[HSE06 under pressure (with r2SCAN's cells and pressures)] double perovskite Ca₂ScNbO₆: least direct HSE06 gap's slope with the logarithm of the volume = -1.98 eV
[HSE06 under pressure (with r2SCAN's cells and pressures)] Ca₂NdNbO₆ (No. 7) (remark: 4f levels left out): least direct HSE06 gap's slope with the logarithm of the volume = -1.15 eV